First-principles data

## fluorinated m-ZrO2(-111) at a coverage of 18.0 F atoms nm⁻², surface Zr atom (bonded to 5 F and 4 O; 2.1 Å below the surface's top heavy atom; one of 3 alike)
PBEsol ΔSCF on r2SCAN+rVV10 geometries results
remark: its lab check passed, but had no case like this; the surface is metastable, as it has a lower form; less sure for a transition metal in a compound
ΔBE(Zr 3d5/2) vs. the substrate peak: 1.28 eV